First-principles data

With PBEsol, we obtain for monoclinic MgPbS2 (C2/m) an εs of 52.
Calculations on orthorhombic KBa2SbO5 (Immm) with PBEsol yield an εs of 22.
With PBEsol, we obtain for tetragonal InGa2AlP4 (P-42m) an εs of 13.
With PBEsol, we obtain for Ba2PtH4 (I4/mmm) an εs of 15.
With PBEsol, we obtain for ZnSe (R3m) (remark: doubtful) an εs of 10. Experimentally, ZnSe (F-43m) has a static permittivity of 8.8.
Calculations on tetragonal CsNaLi2Se2 (P4mm) with PBEsol yield an εs of 9.
Calculations on LiTlZrF6 (P312) (-3% biaxial strain in the (0001) plane) with PBEsol yield an εs of 10.
Calculations on orthorhombic barium zincate (BaZnO2) (Cmcm) with r2SCAN yield an εs of 17.
Calculations on tetragonal Fr2AsIBr4 (I4mm) (keeping the Fr2PIBr4 lattice) with r2SCAN yield an εs of 7.
With PBEsol, we obtain for BaSrCu4O4 (I-4m2) an εs of 20.
With PBEsol, we obtain for orthorhombic Cu2CdSiS4 (Pmn21) (remark: doubtful) an εs of 10.
With r²SCAN+D3(BJ)-ATM, we obtain for ZnGa2S2Te2 (C2) an εs of 10.
Calculations on orthorhombic LuAl2GaN4 (Pmm2) with r2SCAN yield an εs of 10.
With r2SCAN, we obtain for Mg4TaNbN6 (Cm) (+1.6% biaxial strain in the (100) plane) an εs of 10.
Calculations on PbCd3SeS3 (Cm) with PBEsol yield an εs of 11.
With r2SCAN, we obtain for trigonal Mg2Zn2S3Se (P3m1) (uniaxially strained by +2% along [11-20]) an εs of 8.
Calculations on trigonal SrCaNCl (P-3m1) with SG4 yield an εs of 15.
With PBEsol, we obtain for monoclinic Mg2HfO4 (C2/m) (ε_biax = -0.75% in the (100) plane) an εs of 13.
With PBEsol, we obtain for CsHF (C2/m) (at 3 GPa) an εs of 6.
With r²SCAN+D3(BJ)-ATM, we obtain for cubic barium zirconate ([110]–[001] shear strain: +4.5%) an εs of 54. In experiments on unstrained BaZrO3 (Pm-3m), the static permittivity is 43 (ceramic, at 1 MHz).
With r2SCAN, we obtain for monoclinic SrC2N2Se2 (C2/c) an εs of 7.
Calculations on Cs2SrZn2S4 (C2/m) with r2SCAN yield an εs of 9.
With PBEsol, we obtain for tetragonal SrCaZn2Cl8 (I-4) ([001]–[110] shear strain: +1.8%) an εs of 9.
Calculations on monoclinic MgSbS2I (C2/m) with PBEsol yield an εs of 29.